Computed values

Formula, Symmetry, Case, Method, Remark, Result
hexagonal BaIn2Ge6As2(10-11), "P63/mmc, no. 194", -, r2SCAN meta-GGA, -, WF 3.81 eV
monoclinic Ti6Ge, "C2/m, no. 12", -, r2SCAN meta-GGA, -, net magnetization 0.00 μB per atom
V12Fe5B2, Cmmm, "double counting: fixed, bands: r2scan, kelvin: 600", "r2SCAN+DMFT at 600 K with a fixed double counting, paramagnetic", -, calculated paramagnetic-phase band gap from dynamical mean-field theory 0.0 eV; mass enhancement m*/m from DFT+DMFT 1.48; DMFT Sommerfeld coefficient C_el/T per formula unit 62.3 mJ/(mol K²); largest persistent on-site moment along one axis in the paramagnetic DMFT solution 0.65 Bohr magnetons; highest DMFT-calculated instantaneous local moment along the quantization axis 1.86 Bohr magnetons
tetragonal LiBe4P3(100), "I4mm, no. 107", -, r2SCAN meta-GGA, -, surface energy σ 0.85 J m-2
trigonal CoGa2VTe6, "P3m1, no. 156", -, r2SCAN+rVV10, the magnetic order is undecided, net magnetization 0.15 μB per atom
tetragonal HoMn2Si2, "I4/mmm, no. 139", -, r2SCAN meta-GGA, -, formation energy -0.64 eV atom⁻¹
ZnV2O4, I41/a, -, r2SCAN+U, -, net magnetization 0.00 μB per atom
Mg2(SO4)S, P21/c, -, r2SCAN+rVV10, -, crystal density 2.62 g/cm3; decomposition energy (negative if stable) 103 meV atom⁻¹; cohesion energy 4.64 eV atom⁻¹
triclinic VPO5 (oxovanadium(V) phosphate), "P-1, no. 2", -, TASK, -, calculated TASK lowest direct band gap minus fundamental band gap 0.02 eV
rhombohedral Sr7Ga20O34Cl6, "R-3, no. 148", -, r2SCAN meta-GGA, -, shear modulus G 45 GPa; modulus of elasticity 115 GPa
BiRh3S6, Pnma, -, r2SCAN+rVV10, -, crystal density 6.49 g/cm3; decomposition energy (negative if stable) 59 meV atom⁻¹; cohesion energy 4.39 eV atom⁻¹; density of states at the Fermi energy 0.06 per eV per atom
orthorhombic KAuO2 (potassium aurate(III)), "Pmna, no. 53", -, r2SCAN meta-GGA, -, net magnetization 0.00 μB per atom
orthorhombic NbFe2B4, "Immm, no. 71", -, r2SCAN meta-GGA, -, "max. atomic moment 2.01 Bohr magnetons; saturation magnetization 0.00 T; magnitude of the spin polarization at the Fermi level 0.00 %; lowest energy among non-FM spin configurations, referenced to FM -51 meV per magnetic atom"
orthorhombic PdTe4, "Pmna, no. 53", -, "PBEsol+DMFT at 600 K with a fixed double counting, paramagnetic", -, calculated paramagnetic-phase band gap from dynamical mean-field theory 0.0 eV; mass enhancement m*/m from DFT+DMFT 1.01; DMFT Sommerfeld coefficient C_el/T per formula unit 5.3 mJ/(mol K²); highest DMFT-calculated instantaneous local moment along the quantization axis 0.82 Bohr magnetons; largest persistent on-site moment along one axis in the paramagnetic DMFT solution 0.03 Bohr magnetons
monoclinic BiFeInTe4, "P21/c, no. 14", -, r2SCAN+rVV10, -, crystal density 6.12 g/cm3; decomposition energy (negative if stable) 89 meV atom⁻¹; cohesion energy 3.06 eV atom⁻¹
Y2GeTe4, Imma, -, r2SCAN+rVV10, -, net magnetization 0.00 μB per atom